Simulation summary

According to GGA-PBEsol, InZnTi2 (P4/mmm) has a G of 54 GPa and a Young's modulus of 141 GPa.
At the r2SCAN+rVV10 level, Pb2SbI (R-3m) shows a G of 19 GPa and a Young's modulus of 49 GPa.